First-principles data

Formula, Space group, System, Method, Remark, Result
tetragonal Na₈Li(CN₂)₃(N₃)₃, P4/mmm, -, HSE06 hybrid DFT, -, theoretical VBM–CBM gap 4.11 eV
CaRe2O8, P-3, -, r2SCAN meta-GGA, -, shear modulus G 16 GPa; Young's modulus E 39 GPa
NiZrS2, P3m1, -, r²SCAN+rVV10, -, volume per atom 16.8 Å3/atom
(211)-oriented tetragonal ZnGa₂SnP₄ surface, I4̄, -, r2SCAN meta-GGA, -, specific surface energy 0.92 J/m2
hexagonal Ni₃Ge, P6₃/mmc, -, r2SCAN meta-GGA, -, volume per atom 11.0 Å3/atom
Sr6Mg23In, Fm-3m, -, r2SCAN meta-GGA, -, largest atomic magnetic moment 0.41 μB; μ_0M_s 0.02 T; absolute value of the spin polarization at EF 12 %
BaCaAg10, P6/mmm, -, GGA-PBEsol, -, bulk modulus B 77 GPa
FePtSb6, C2/m, "temperature: 300, grain: 50", "Boltzmann equation in PET-MAD, on a structure that the potential relaxed and DFT didn't", -, "orientationally averaged lattice thermal conductivity κ_lat with grain-boundary scattering (d = 50 nm, T = 300 K, ML potential, BTE) 2.43 W/(m·K)"
Sr5La2Bi2MgAlO9, Cmmm, -, "r²SCAN, for the best-conducting or the mean polarisation", -, lowest plasmon energy (best-conducting or mean polarization) 2.06 eV
monoclinic CuPdO₂, P2/m, temperature: 300, "Boltzmann equation in PET-OMat, on a structure that the potential relaxed and DFT didn't", -, "κC/(κP + κC) at room temperature (phonon BTE, ML potential) 0.64 %; 4-phonon scattering normalised by total scattering for heat-transporting modes at room temperature (phonon Boltzmann equation, MLFF) 8.0 %; phonon mean-free-path at a normalised accumulated thermal conductivity of 0.5 at room temperature (Peierls–Boltzmann equation, ML interatomic potential) 80.5 nm; 300 K lattice thermal conductivity (LTC) along a from the Peierls–Boltzmann equation using a machine-learned potential 23.70 W/(m·K); κ_lat along the b axis at room temperature from the phonon Boltzmann equation with a machine-learned potential 31.39 W/(m·K); c-axis lattice thermal conductivity at room temperature from the Boltzmann transport equation with a machine-learned potential 27.84 W/(m·K)"
rhombohedral Mg₄Zr₃N₇, R3, -, r2SCAN meta-GGA, -, volume per atom 11.3 Å3/atom
(010)-oriented orthorhombic Cd₂SbAs surface, Pca2₁, -, r²SCAN+rVV10, -, VBM depth below vacuum 4.65 eV
tetragonal Ba₃SrSc₂Ta₂O₁₂, P4₂/mcm, -, r2SCAN meta-GGA, -, static dielectric constant 45.1
ScCuAu, Cmcm, -, BEEF-vdW, -, density 9.39 g/cm3; total density of states (TDOS) at EF 0.57 per eV per atom
Ba3MgGeN4, Pnna, -, r2SCAN meta-GGA, -, net magnetization 0.00 Bohr magnetons per atom
trigonal Rb₃Au₃Zn₄, P3̄m1, -, "Ziman's formula (on r²SCAN's electron-phonon coupling, with PBEsol's spin-orbit correction)", -, "d ln ρe-ph/dT at room temperature (r2SCAN, SOC-corrected where applicable) 0.343 % per K"
monoclinic Sr₃PbHf₄Ge₄O₂₀, C2, temperature: 300, Boltzmann equation in the hybrid HSE06, -, "mean fractional phonon linewidth ⟨Γ/ω⟩ at room temperature from HSE06 3.6 %; relative coherence contribution to the lattice thermal conductivity at room temperature (BTE, HSE06) 40.62 %"
InSb2O6, P42/mnm, -, GGA-PBEsol, -, net magnetization 0.00 Bohr magnetons per atom
cubic HgCo₂O₄, Fd3̄m, -, r²SCAN+U, -, net magnetization 0.00 Bohr magnetons per atom
(0001)-oriented rhombohedral Zr₆Ti₂Re surface, R3̄, -, r2SCAN meta-GGA, -, vacuum work function 3.10 eV
orthorhombic NbGaSi, Cmcm, -, r2SCAN meta-GGA, -, shear modulus G 113 GPa; Young's modulus E 273 GPa
rhombohedral ErInO₃, R3c, -, HSE06 hybrid DFT, 4f levels left out, theoretical minimum direct band gap 4.18 eV; bandgap calculated with spin–orbit coupling (SOC) 4.14 eV
orthorhombic CaBi₃O₇, Pnma, -, "r²SCAN, from the optical spectrum", -, Drude plasma energy ħω_p 1.52 eV
monoclinic Bi₂MnTiO₆, P2₁, -, r2SCAN meta-GGA, -, net magnetization 0.00 Bohr magnetons per atom